Simulation summary

compound & space group & system & method & remark & result \\
\hline
Sm16YbZn7Sb32 (samarium ytterbium zinc antimonide) & No. 121 & - & r2SCAN+rVV10 & - & calculated density 7.53 g/cm³; energy relative to competing phases 45 meV atom⁻¹; DOS at the Fermi level 0.42 per eV per atom \\
Rh2CdGe (rhodium cadmium germanide) & No. 123 & - & DFT (r2SCAN) & - & calculated density 10.76 g/cm³; energy relative to competing phases 2 meV atom⁻¹; cohesive energy (E_coh) 4.36 eV/atom; DOS at the Fermi level 0.33 per eV per atom \\
red lead (Pb3O4) & - & H interstitial defect (H_{i}) & the study of a defect (r2SCAN, against HSE06's band edges) & - & defect formation energy at mid-gap under the most favorable growth conditions 0.47 eV \\
Sr24Hf5WO36 (strontium hafnium tungsten oxide) & No. 147 & - & r2SCAN0 & the magnetic order is undecided & net spin moment 0.03 μB per atom \\
HgZn2S3 (mercury zinc sulfide) & No. 9 & - & hybrid DFT (HSE06) & - & calculated minimum direct energy gap 2.16 eV; calculated band gap including spin-orbit coupling 2.14 eV \\
intermetallic Ti4V3 & No. 11 & - & DFT (PBEsol) & - & net spin moment 0.00 μB per atom \\
zinc-blende BeS & F-43m & - & DFT (r2SCAN) & - & surface energy γ of the (001) face with its energetically favored termination 1.21 J m-2 \\
normal spinel MgAl2O4 & - & - & DFT (r2SCAN) & no self-trapped carrier was found & energy gain on self-trapping of an excess electron 0.00 eV \\